{"formula": "clean AlN(10-10) surface", "case": "surface Al atom (bonded to 3 N, and to O of the adsorbate; level with the adsorbate-free surface's top heavy atom; Al-N 1.79 to 1.87 Å, Al-adsorbate O 2.02 Å; one of 2 alike) beside reacted dicobalt hexacarbonyl tert-butylacetylene (rearranged), coverage 0.59 × 10¹⁴ cm⁻²", "xc": "PBEsol ΔSCF on r2SCAN+rVV10 geometries", "remark": "its lab check passed, but had no case like this; its calibration, in a metal, may not carry over; other products may be lower", "core-level Al 2p3/2 binding energy (from the vacuum level of the adsorbate-free surface, calibrated to one measured line) [eV]": 78.19}
{"formula": "clean Al(111) surface", "case": "surface Al atom (bonded to 9 Al, and to O of the adsorbate; level with the adsorbate-free surface's top heavy atom; one of 2 alike) beside reacted Mo(CO)6 (split into C6MoO5 (on Al) and O (on Al)), coverage 0.91 × 10¹⁴ cm⁻²", "xc": "RPBE ΔSCF on r2SCAN+rVV10 geometries", "remark": "its lab check passed, but had no case like this; other products may be lower", "core-level Al 2p3/2 binding energy (from the Fermi level, calibrated to one measured line) [eV]": 73.08, "core-level Al 2p3/2 binding-energy shift (relative to the substrate's own line) [eV]": 0.43}
{"formula": "am-Al2O3 with a surface OH concentration of 7.2 per nm²", "case": "surface Al atom (bonded to 5 O; 3.6 Å below the adsorbate-free surface's top heavy atom) beside intact adsorbed Ti(OiPr)4, coverage 0.45 × 10¹⁴ cm⁻²", "xc": "HSE06 ΔSCF on r2SCAN+rVV10 geometries", "remark": "its lab check passed, but had no case like this; one small patch, and a learned potential made the glass; the surface is metastable, as it has a lower form; its calibration, in a metal, may not carry over; a bond of the surface opens", "core-level Al 2p3/2 binding energy (from the vacuum level of the adsorbate-free surface, calibrated to one measured line) [eV]": 79.27}